Compound; Case; Method; Remark; Initial-state contribution to the In 1s binding energy shift from the average over In atoms in the defect-free film [eV]; In 1s binding energy shift in the initial-state approximation, relative to the same atom without the defect [eV]
non-crystalline InGaZnO4 formed by cooling at 270 kelvin per picosecond; "In atom (with a share of the trapped electrons; neighbours O at 2.06, 2.42 and 2.43 Å; nearest metal Zn at 3.14 Å; 2.84 Å from the defect) at interstitial H (charge -1; as a hydroxyl; nearest metals In at 2.6 Å, In at 2.7 Å, Ga at 2.8 Å, In at 2.8 Å and In at 3.0 Å)"; r²SCAN; "not checked against measurements; a learned potential made the glass; metals trap two of the electrons, and in HSE06 such forms are almost never as stable as charge +1; includes a lasting rearrangement of the glass; without the cell's charged background, about 0.2 eV higher per unit of positive charge; with the core hole its sign may differ"; 0.19; 0.17
amorphous indium gallium oxide with an atomic In:Ga ratio of 3:1; "In atom (neighbours O at 2.04, 2.13, 2.13, 2.16 and 2.20 Å; nearest metal Ga at 3.20 Å; 3.71 Å from the defect) at interstitial H (charge +1; as a hydroxyl; nearest metals In at 2.6 Å, In at 2.7 Å, In at 2.8 Å, Ga at 2.9 Å and In at 3.5 Å)"; r²SCAN; "not checked against measurements; a learned potential made the glass; without the cell's charged background, about 0.2 eV higher per unit of positive charge; with the core hole its sign may differ"; -0.05; 0.42